Simulation summary

crystal	symmetry	functional	spin-orbit split-off energy ΔSO (r2SCAN) [eV]	spin splitting at the top of the valence band with the r2SCAN meta-GGA [meV]	r2SCAN Rashba coefficient αR at the valence band maximum [eV Å]	r2SCAN split-off energy at the conduction band minimum [eV]	r2SCAN spin splitting at the conduction band minimum [meV]
Ca3AsBr3	Pm-3m, #221	r2SCAN with spin-orbit coupling	0.227	0.000	0.00	0.000	0.000